Simulation summary

formula	case	method	remark	result
thermal ALD of Rh on Rh(111) using Rh(C2H4)2(acac) and SiH4	doses: 10 Pa for 2 s then 100 Pa for 10 s, with 5 s purges, acac: acetylacetonate	a mean-field microkinetic model on r2SCAN+rVV10//rev-vdW-DF2 (worse than guessing on published processes)	this model missed its lab check; the model has no sink for the precursor's carbon, so any that stays limits growth; saturation is unsure, as dense layers rebuild the surface; the slab's lower magnetic state isn't used; no growth of Rh, with solid Si favoured; that may be false, as this functional puts deposition too far uphill	net Rh growth per cycle (400 °C) 0.0053 atoms/nm²
thermal ALD of RhSi on Si-terminated MnP-type RhSi(011) (axes b < a < c) from [RhCl(CO)2]2, then SiH4, then H2	doses: 10 Pa for 2 s then 100 Pa for 10 s then 100 Pa for 10 s, with 5 s purges	a mean-field microkinetic model on rev-vdW-DF2 (worse than guessing on published processes)	this model missed its lab check; growth from the precursor alone may be false; the model has no sink for the precursor's carbon, so any that stays limits growth; some by-products' volatility is assumed; saturation is unsure, as dense layers rebuild the surface; unlimited, CVD-like growth from an endless supply of gas; the amount may depend on the film's assumed reach; the deposit may be partly another silicide or the metal	net Rh growth per cycle (400 °C) 41 atoms/nm²; net Si growth per cycle (400 °C) 54 atoms/nm²